First-principles data

r²SCAN predicts that a neutral selenium-on-gallium antisite defect in Ga$_{2}$Se$_{3}$ [I4$_{1}$md] (40-atom cell) has a net spin magnetic moment per cell of 1 Bohr magnetons and a maximum site-projected spin moment of 0.337 Bohr magnetons.
r²SCAN gives a (010)-oriented slab of NaGaO$_{2}$ (about 7 Å thick, with K for the outermost Na) a calculated band-gap energy of 2.98 eV.
r²SCAN predicts that CuPt$_{3}$Co$_{4}$O$_{8}$ [R$\bar{3}$m] (remark: doubtful) has a mean density of states in a window of roughly ±0.4 eV centred on E$_{F}$ of 0.204 states/eV per atom.
BEEF-vdW gives a copper substitutional on palladium in ZrPdIn$_{5}$ [P4/mmm] (1 in 4) an energy of substitution of 1.36 eV.
r²SCAN gives WTi$_{2}$VO$_{8}$ [Cmmm] (remark: not the ground state) a V/N of 10.7 A^3/atom.
HSE06 predicts that a neutral missing zinc atom in LaSc$_{2}$Zn [P4/mmm] (32-atom cell) has a mean density of states in a window of roughly ±0.4 eV centred on E$_{F}$ of 0.945 states/eV per atom.
r²SCAN predicts that YRhAu2 [I-4m2] has a mean density of states in a window of roughly ±0.2 eV centred on E$_{F}$ of 0.360 states/eV per atom and a Fermi-surface average of v$_{F}$ of 5.630 10⁵ m/s.
r²SCAN gives a neutral scandium-on-iridium antisite defect (4-fold site) in Sc$_{2}$Ir$_{5}$B$_{2}$Si [P4/mbm] (40-atom cell) an avg. 1NN radial relaxation around the defect (+ outward, − inward) of 0.095 Å and a displacement d$_{max}$ of the most displaced host atom of 0.096 Å.
PBEsol gives a copper substitutional on palladium (site 2 of 2) in TiPd$_{3}$ [I4/mmm] (1 in 24) a mean density of states in a window of roughly ±0.4 eV centred on E$_{F}$ of 0.595 states/eV per atom.
PBEsol gives As substituting for O (4-fold site) in Ba2LaTaO6 [C2/m] (1 in 24) a net spin magnetic moment per cell of 1 Bohr magnetons and a maximum site-projected spin moment of 0.368 Bohr magnetons.
r²SCAN+rVV10 predicts that Ag substituting for Cu in ZrCuGeAs [P4/nmm] (1 in 8) has an energy of substitution of 0.68 eV.
OFR2 predicts that a lead substitutional on indium in In$_{2}$Bi$_{2}$Te$_{5}$ [P$\bar{3}$m1] (1 in 8) (remark: doubtful) has a mean density of states in a window of roughly ±0.4 eV centred on E$_{F}$ of 0.351 states/eV per atom.
PET-MAD-S 1.6 (machine-learned potential) predicts that a neutral missing zinc atom in ZrPd$_{6}$Zn [P4/mmm] (32-atom cell, from the pure elements) has a ΔE$_{f}$ of 2.35 eV.
HSE06 gives substitutional Ir on the Ni site (Ir_Ni) in BaNiO2 [Cmcm, No. 63] (25% Ir) a calculated HOMO-LUMO gap of 0.000 eV.
r²SCAN predicts that a fluorine substitutional on oxygen in Sr$_{2}$OBr$_{2}$ [Ibam] (1 in 6) has a unit-cell parameter a of 7.051 Å, a b of 12.31 Å, a cell length c of 6.320 Å, an avg. dopant–NN distance (4 neighbors) of 2.504 Å and a relative change in volume per atom of -0.316 %.
PBEsol predicts that Co$_{12}$NiPd$_{3}$ [P$\bar{6}$m2] has a mean density of states in a window of roughly ±0.4 eV centred on E$_{F}$ of 0.993 states/eV per atom, a spin polarization near the Fermi level of -57.85 %, a maximum site-projected spin moment of 1.745 Bohr magnetons and a Co$_{3}$Ni–Co$_{3}$Pd mixing energy (P$\bar{6}$m2 endmembers as reference) of 1.501 meV/atom.